First-principles data

epsilon-Cu3Sn (Pmmn, #59) (shear strain of +3% between the [010] and [100] directions) was studied in r2SCAN meta-GGA, where its avg. NN distance rNN equals 2.605 angstrom, its minimum first-shell distance around Cu equals 2.582 angstrom and its longest Cu–X distance (X = first-shell neighbor) equals 2.966 angstrom.
Within r2SCAN meta-GGA, BaSr2CaMg4Co4Sn8 (I4/mmm) (on the lattice of BaSr2CaMg4Co4Ga8) is found to have an avg. NN distance rNN of 2.524 angstrom and a mean bond length between the Sn site and its 2 nearest neighbours of 2.320 angstrom.